With HSE06-D3(BJ)//r²SCAN+rVV10, we obtain for the etch step (*Si)2(*SiF)Si• + XeF2(g) → (*Si)2(*SiF)SiF + XeF(g) (the dangling bond taking F from XeF2) on F-Si(100) surface (2×1, 1 F on each dimer atom) (supercell cross-section 1.18 nm²) (remark: its k-points omit Γ, so the gap may be too wide) a calculated pre-reaction bandgap of the thin slab with surface states of 1.44 eV, an energy of the highest occupied state of the initial slab, referenced to vacuum of -6.73 eV, a slab LUMO energy vs. vacuum before the reaction step of -5.29 eV, a calculated post-step slab gap (thin slab, incl. surface states, free of gaseous products) of 1.88 eV, a position of the slab's highest occupied electronic level after the step and loss of any gaseous product (vacuum level set to zero) of -7.14 eV and an E_LUMO − E_vac of the slab (after the step, any gaseous product desorbed) of -5.26 eV.

With HSE06-D3(BJ)//r²SCAN+rVV10, we obtain for the reaction O-H* + NbCl5 → O-NbCl4* + HCl (first ligand exchange) on (101) surface of α-cristobalite SiO2 with 4.9 Q³ silanols per nm² (slab area 1.63 nm² per cell) a calculated pre-reaction bandgap of the thin slab with surface states included of 7.75 eV, an energy of the slab's highest occupied state with respect to vacuum prior to reaction of -9.19 eV, an energy of the slab's lowest unoccupied state relative to the vacuum level before reaction of -1.44 eV, a calculated E_LUMO − E_HOMO of the thin slab after the step (surface states counted, any volatile product removed) of 3.98 eV, an ε_HOMO of the product slab relative to the vacuum level after removal of any volatile product of -8.88 eV and an E_LUMO of the reacted slab vs. vacuum (any gas-phase product removed) of -4.90 eV.